crystal & system & theory & remark & result \\
\hline
the gas-phase ion-pair formation e⁻ + PtH2 → PtH⁺ + H⁻ + e⁻ & - & PBE0-D3(BJ)//ωB97X-D3(BJ) & not checked against measurements & thermochemical threshold energy at 0 K 11.78 eV \\
free pair of neutral helium and gold atoms & pair energy minus the sum of the isolated-atom energies, lowest state found & scalar-relativistic MP2 & not checked against measurements & interaction energy (0.35 Å apart) 715.9 eV; interaction energy (0.4 Å apart) 504.5 eV; interaction energy (0.45 Å apart) 361.9 eV; interaction energy (0.5 Å apart) 263.9 eV; interaction energy (0.6 Å apart) 146.7 eV; interaction energy (0.7 Å apart) 85.60 eV \\
reaction HBr* → Br* + H* on N-terminated ε-TaN(10-11) & - & RPBE//rev-vdW-DF2 & the saddle is mainly another motion than the bond's breaking & activation barrier from the adsorbed reactant 0.06 eV; energy of the transition state relative to the gas-phase reactant -0.25 eV \\
(2×2)-O_hcp/Ru(0001) at θ_O = 0.25 & reacted InMe3 (split into CH3In (on Ru) and 2 × CH3 (on Ru)), surface coverage 0.99 nm⁻² & r2SCAN on r2SCAN+rVV10 geometries & other products may be lower & work function with the adsorbate 4.53 eV \\